Computed values

With r²SCAN+SOC, we obtain for Hg incorporated on the Au sublattice in ZnAuPd2 (space group #123) (1 in 8) a density of states within about 0.4 eV of the Fermi level of 0.256 states/eV per atom.
With PBEsol, we obtain for CaSr5 (space group #189) a density of states within about 0.4 eV of the Fermi level of 1.605 states/eV per atom, a shear modulus (Hill average) of 7.46 GPa, a Young's modulus (Hill average) of 18.73 GPa, an elastic constant C11 of 23.11 GPa, an elastic constant C12 of 11.17 GPa and an elastic constant C13 of 4.14 GPa.
With r2SCAN, we obtain for Mn incorporated on the Al sublattice in tetragonal AlPt3 (space group #127) (1 in 8) a density of states within about 0.4 eV of the Fermi level of 0.557 states/eV per atom, a spin polarisation near the Fermi level of 3.62 %, a net spin moment of the cell of 5.021 μB and a largest spin moment on one atom of 4.170 μB.
With HSE06, we obtain for a neutral Ni vacancy in Ni3Cu3S8 (space group R-3m) (28-atom cell) a density of states within about 0.4 eV of the Fermi level of 0.423 states/eV per atom.
Calculations on neutral antisite Ga on the La sublattice in ordered LaNi2In0.5Ga1.5 (space group #115) (30-atom cell) with PBEsol yield a density of states within about 0.4 eV of the Fermi level of 0.701 states/eV per atom.
With r²SCAN+D3(BJ)-ATM+SOC, we obtain for Y incorporated on the Pt sublattice in Pt2W (space group #71) (1 in 18) a density of states within about 0.4 eV of the Fermi level of 0.571 states/eV per atom.
With PBEsol, we obtain for neutral interstitial Ir in In2PdIrBa (space group #129) (30-atom cell) a density of states within about 0.4 eV of the Fermi level of 0.529 states/eV per atom.
Calculations on Rh substituting for Al in MnAl (space group Pm-3m) (1 in 16) with PBEsol yield a density of states within about 0.4 eV of the Fermi level of 1.030 states/eV per atom, a spin polarisation near the Fermi level of -64.40 % and a largest spin moment on one atom of 1.960 μB.